{"compound": "orthorhombic Zn6Pd3Ti2Zr", "space_group": "Imm2, orthorhombic", "method": "AM05", "remark": "doubtful: it includes the strain energy of another functional's geometry", "energy of mixing from TiPdZn2 and ZrPdZn2 in the F-43m structure [meV/atom]": 2.230}